Q: What does r2SCAN give for BaMg4Pd in Pmma, #51?
A: The net spin moment is 0.00 μB/atom.